First-principles data

According to r2SCAN meta-GGA, ordered Mg1.5Zn0.5Cu in P4/mmm, #123 has an absorption of a small sphere in water (400 to 700 nm) of 8.1 μm²/μm³ and an absorption of a small sphere in water (700 to 1350 nm) of 2.2 μm²/μm³.
According to r2SCAN meta-GGA, Zn9Au2Ca in I4_1/amd, #141 has a states at the Fermi level per eV per atom of its element (Ca 3d) of 0.64, a states at the Fermi level per eV per atom of its element (Au 5d) of 0.055 and a states at the Fermi level per eV per atom of its element (Zn 3d) of 0.006.
According to r2SCAN meta-GGA, YMgPt in Pnma has an absorption of a small sphere in water (400 to 700 nm) of 24 μm²/μm³ and an absorption of a small sphere in water (700 to 1350 nm) of 5.0 μm²/μm³.
According to r2SCAN+rVV10, YLa5Se6 in C2/m, #12 has a bulk modulus of 77 GPa.
At the r2SCAN meta-GGA level, Ni4As3Se5 in R3, #146 shows a log moment slope with log volume of 5.94 and a hydrostatic bulk modulus of 90.9 GPa.
At the r2SCAN+U level, CaFeVP4O14 in P1, #1 shows an electrons per atom (filled shells, O 2p) of 5.1 and a band centre from the valence band top (filled shells, O 2p) of -4.52 eV.
According to r2SCAN+rVV10, the 121Sb Mössbauer resonance in SrSbS2F in P4/nmm, #129 has an isomer shift against InSb (Sb) of -6.06 mm/s, a quadrupole coupling (Sb) of 11.42 mm/s, a field gradient Vzz (Sb) of -26.0 ×10²¹ V/m² and a field gradient's asymmetry (Sb) of 0.00.
According to r2SCAN meta-GGA, Zr3Ni2Si3 in Cmcm has a mean Bader charge (Zr) of 1.44 e, a mean Bader charge (Ni) of -0.78 e and a mean Bader charge (Si) of -0.92 e.